DFT results

| crystal | symmetry | case | method | remark | result |
|---|---|---|---|---|---|
| m-hafnium oxide | - | Ba substitutional on Hf paired with a Ta substitutional on Hf (Ba_Hf–Ta_Hf), total spin moment of 1 μB in the 0 charge state and 0 μB in the -1 charge state, with a metastable structure in the -1 charge state | DD-r2SCAN | one charge is never the lowest (negative U); such values missed their lab check | structural relaxation energy of the q = 0 state from the atomic positions of the q = -1 state 1.32 eV; Huang-Rhys parameter for charge state 0, from the relaxed geometry of charge state -1 54; effective phonon energy at charge 0, 0/-1 configuration coordinate 21 meV; structural relaxation energy of the q = -1 state from the atomic positions of the q = 0 state 1.70 eV; Huang-Rhys parameter for charge state -1, from the relaxed geometry of charge state 0 68; effective phonon energy at charge -1, 0/-1 configuration coordinate 22 meV |
| rock-salt MgO with 2 B for Mg and 1 Mg vacancy in 16 formula units | - | lowest arrangement found, stress-free, space group Fmm2, pseudocubic axes a ≤ b ≤ c | PBEsol on r2SCAN+rVV10 geometries | not checked against measurements | avg. Mg Born effective charge (BEC, aa component) 1.97 e; average Born effective charge of Mg along the b axis 1.97 e; average dynamical effective charge of magnesium in the c direction 1.99 e; avg. B Born effective charge (BEC, aa component) 2.19 e; average Born effective charge of B along the b axis 2.19 e; average dynamical effective charge of boron in the c direction 2.02 e |
| (0001)-cut slab of B4 (wurtzite, P63mc) AlN with 7 cationic layers and vacuum on both sides | - | p(2×2), +P face capped with 3 OH⁻ and −P face with 3 H⁺, 1 Lu on Al sites per 33 Å², dopants in the central layers | PBEsol on r2SCAN+rVV10 geometries | not checked against measurements | solution energy (taking up rock-salt LuN and giving off wurtzite AlN) 2.005 eV per Lu |
| clean MgO(100) after replacing O with 2 F at 11.4 nm⁻² | - | recoil ejection of O from the surface, O recoil perpendicular to and away from the surface, site 2.09 Å below the outermost atom, 4 O–Mg surface bonds, cell area 1.41 nm², 0 K | RPBE on r2SCAN geometries | not checked against measurements | unrelaxed removal energy of neutral O (all atoms fixed) 8.97 eV |
| Si substituting for Al at the coincidence interface of Al3Sc(111) with Si-terminated 3C-SiC(111) | - | solute replacing Al, d = 1.3 Å from the interface plane, solute density 1/1.16 nm⁻², coincidence cell 4:13, twist 13.9°, ε(SiC) = 4.1%, 4.1% | DFT (r2SCAN) | not checked against measurements; an idealized interface, with no sites tried inside the SiC | E_seg vs. substitutional solute in bulk Al₃Sc (E_seg < 0: segregation favored) -0.43 eV |
| a-In–Ga–Zn–O with cation ratio In:Ga:Zn = 1:4:1 | - | Zn atom (with a share of the trapped electrons; neighbours O at 1.98 and 2.07 Å; nearest metal Ga at 2.47 Å; 1.25 Å from the defect) at an O vacancy (charge 0; the missing O was bonded to 2 Ga and 1 Zn; nearest metals Zn at 1.3 Å, Ga at 1.5 Å, Ga at 2.9 Å, Ga at 3.2 Å and Ga at 3.3 Å) | DFT (r2SCAN) | such values missed their lab check; a learned potential made the glass; the sign means little, as η is near 1 | ⁶⁷Zn quadrupole coupling C_Q (eQV_zz/h) -33.0 MHz; ηQ 0.93 |
| tetragonal copper dialuminide | No. 140 | unsupported 3.11-nm-thick nanosheet with (110) faces, made, 29 atomic layers, Al termination on both faces, as-cut d12 = 1.35 Å to the subsurface Al layer, ordered F overlayer on the top face, coverage 4.9 atoms nm⁻², T = 300 K, I ∥ [001] | PBEsol on rescaled r2SCAN geometries | not checked against measurements | ballistic Landauer conductance per width 27.8 G₀/nm; ballistic Landauer conductance per cross-sectional area G/A 0.691 ×10¹⁵ S/m²; Sharvin conductance per unit area relative to the bulk value 0.605; conductivity normalised by its bulk value at the same constant τ 0.455; fraction of the adsorbate-free film's ballistic conductance along the same lattice direction 0.764 |
| α-cristobalite SiO2(101) with 4.9 single silanols per nm² | - | reaction O-AlMe2* + AcOH → O-AlMe(OAc)* + CH4 (co-reactant's ligand exchange; following O-H* + AlMe3 → O-AlMe2* + CH4; the grafted Al is bonded to one O and one OH of the surface), 1.63 nm² cell | rev-vdW-DF2//r2SCAN+rVV10 | not checked against measurements | ΔE_rxn (separated reactants → separated products) -1.95 eV; final-state energy with the by-product desorbed, referenced to the isolated reactants (best site found) -2.01 eV; reaction energy ΔEr before product desorption, referenced to the separated reactants -2.10 eV; E_des of the gas-phase product 0.15 eV |
| amorphous Al₂O₃ with fluorine, reconstructed | - | one impact of a neutral 50 eV Ar atom, at normal incidence onto a 0 K slab, aimed 0.1 Å from the highest Al, flight line 0.84 Å from F (1.3 Å above the top) and 0.10 Å from Al (at the top), depth below the top host atom, heights above it negative | r2SCAN molecular dynamics | one trajectory, not a mean; a learned potential made the glass | instantaneous projectile kinetic energy (t = 0.8 fs) 50.02 eV; instantaneous projectile kinetic energy (t = 5 fs) 49.87 eV; instantaneous projectile kinetic energy (t = 9.2 fs) 48.30 eV; instantaneous projectile kinetic energy (t = 13.4 fs) 39.87 eV; instantaneous projectile kinetic energy (t = 19 fs) 26.26 eV; instantaneous projectile kinetic energy (t = 25.6 fs) 13.21 eV |
| outward migration of boron at the Ru(10-15) stepped surface | - | B_sub → B_ads at 1.0 atoms nm⁻², minimum-energy sites, subsurface site taken within the first 2.15 Å | r2SCAN+rVV10 + harmonic transition-state theory on rescaled rev-vdW-DF2 geometries and vibrations | not checked against measurements; the highest saddle may be that of a move along the surface; the saddle leads to a state with a displaced host atom | log10 k (k in s⁻¹) at 200 °C 5.2; log10 k (k in s⁻¹) at 300 °C 6.6; log10 k (k in s⁻¹) at 400 °C 7.6 |
| N-doped Si₃Ge (P-4m2, 1.04% of Si sites substituted, 3.8×10²⁰ cm⁻³) | - | ordered alloy, supercell with periodic neutral dopants, site neighbouring 4 Si, lattice constants from r2SCAN for the undoped host, m site, no spin-orbit | LAK on r2SCAN geometries | not checked against measurements; another form is close in energy, and other methods may prefer it | undoped-host energy of the Γ–Z conduction valley 0.33 of the way from Γ toward Z, measured from the CBM 0.156 eV |
| amorphous In-Ga-Zn oxide (In:Ga:Zn = 5:1:6) | - | O atom (bonded to 1 In, 1 Ga and 2 Zn; 3.44 Å from the defect) at an O vacancy holding two H (charge 0; as two H on metals; the missing O was bonded to 4 Zn; nearest metals Zn at 1.9 Å, Zn at 1.9 Å, Zn at 1.9 Å, Zn at 2.2 Å and Ga at 3.5 Å) | DFT (r2SCAN) | such values missed their lab check; a learned potential made the glass | oxygen-17 quadrupolar coupling C_Q -1.29 MHz; ηQ 0.83 |
| the reaction SiH2Cl2* → SiHCl2* + H* on Ni/Si-terminated NiSi(111) precovered with 0.6 iPr-dad per nm² | - | 1.54 nm² cell, iPr-dad: 1,4-diisopropyl-1,4-diazabutadiene | harmonic transition-state theory on optB88-vdW//rev-vdW-DF2 | the same calculation in rev-vdW-DF2 missed its lab check on clean surfaces' barriers | log10(kf/s⁻¹) at 200 °C 7.8; log10(kf/s⁻¹) at 300 °C 8.4; log10(kf/s⁻¹) at 400 °C 8.9; log10 of the reverse rate constant in s⁻¹ at 300 °C, per site at unit coverages -2.7; log10 of the reactive sticking probability at 300 °C, assuming no blocking by the layer -2.6 |
| HBr adsorbed on TiN(111), with a full layer of F in the places of the next N | - | coverage 1.08 per nm², intact | vdW-DF2 | not checked against measurements; an idealized termination | energy of adsorption, negative when adsorption is favorable -0.16 eV |
| 4H-SiC | P63mc | Si on C's site next to a vacancy of C, on the quasi-cubic site of C and the quasi-cubic site of C, net spin 0 μB at charge +2 and 1 μB at charge +1 | HISS + one-dimensional multiphonon theory with HSE06 coupling | such values missed their lab check badly, and real capture can be far faster | direct non-radiative multiphonon capture cross-section for holes at 300 K, defect initially in charge state +1 2.5e-20 cm² |
| c-indium oxide | - | Ga substitutional on In paired with a Mo substitutional on In (Ga_In–Mo_In), charge +2, spin 1/2, on the In site with 6 O at a mean 2.19 Å and the In site with 6 O at a mean 2.19 Å, about C1 symmetry, nucleus: Mo with 6 O at 1.82 to 2.21 Å, part of the defect and with the most spin | DD-PBE0 on HSE06 geometries | - | local spin population from Voronoi analysis 0.817 electrons |
| hydrogen-passivated Si₀.₅Ge₀.₅(100)-2×1 surface with a single H bonded to every dimer atom | - | etch step (*Ge)2(*SiH)Ge• + ClF3(g) → (*Ge)2(*SiH)GeF + ClF2(g) (the dangling bond taking F from ClF3), supercell cross-section 1.22 nm² | rev-vdW-DF2//r2SCAN+rVV10 | not checked against measurements; a structure isn't fully relaxed; one random arrangement of the alloy; other bonds change too | ΔE (separated reactants → separated products) -2.65 eV; desorption energy E_des of the volatile product 2.15 eV |
| hexagonal AlN (P63mc) with Ge substituting for 2.78% of the Al atoms (1.3×10²¹ cm⁻³) | - | periodic neutral impurities, r2SCAN lattice of the undoped host, spin-orbit coupling neglected | HSE06 on r2SCAN geometries | not checked against measurements | calculated mean energy of the minority-spin Ge s level in the gap (above the valence band edge) 5.57 eV; calculated bottom of the minority-spin Ge s level in the gap (above the valence band edge) 5.57 eV; calculated top of the minority-spin Ge s level in the gap (above the valence band edge) 5.57 eV; filling of the minority-spin Ge s level in the gap 0.0 %; share on Ge of the minority-spin Ge s level in the gap 34 % |
| (0001) face of wurtzite-structure ZnO after hydroxylation, carrying 5.6 OH bridges per nm² | - | surface Zn atom (bonded to 3 O, and to Cl of the adsorbate; 1.3 Å below the adsorbate-free surface's top heavy atom) beside the adsorbed product of the step O-H* + GaCl3 → O-GaCl2* + HCl, surface coverage 0.92 nm⁻² | HSE06 ΔSCF on r2SCAN+rVV10 geometries | its lab check passed, but had no case like this; the slab has an unscreened polarization field; the slab's own field lowers the top's lines by roughly 0.2 eV against the substrate's; the product may have lower forms | XPS chemical shift of Zn 2p3/2 from the substrate component 0.72 eV |
| gaseous TeCl(NMe2) | - | name: chloro(dimethylamido)tellurium | PBE0-D3(BJ)//ωB97X-D3(BJ) | not checked against measurements; the ion is at best metastable | first adiabatic ionization energy 7.72 eV |
| gaseous Pt(CO)3(PMe3) | - | name: tricarbonyl(trimethylphosphine)platinum | ωB97M-V without VV10//ωB97X-D3(BJ) | - | magnitude of the dipole moment 4.64 D |
| m-zirconia | - | Ga substitutional on Zr paired with F in an interstitial position (Ga_Zr–Fᵢ), charge -2, on the O site with 3 Zr at 2.05 to 2.16 Å, atom: Ga with 5 O at 1.91 to 2.30 Å, part of the defect | PBEsol ΔSCF on r2SCAN geometries | such values missed their lab check, which had only other elements | Ga 2p binding energy minus that of gallium substituting for zirconium in charge state -1 0.05 eV |
| wurtzite AlN with Mg on 16.7% of the cation sites and Hf on 16.7% of the cation sites | - | (0001) film at -1% biaxial strain, one quasi-random Al32Mg8Hf8N48 cell, lowest unconstrained path found for polarization reversal in 48 formula units | HSE06 on r2SCAN+rVV10 geometries | not checked against measurements | activation barrier for ferroelectric switching 66.5 meV per formula unit |
| (Zr_Mg)_1(V_Mg)_1 in rock-salt MgO, 16-f.u. cell | - | lowest-energy config. found, stress = 0, SG I4/mmm, pseudocubic a ≤ b ≤ c | PBEsol on r2SCAN+rVV10 geometries | this method missed its lab check | ε∞,aa 3.34; high-frequency dielectric constant along b 3.34; ε^∞_cc 3.33 |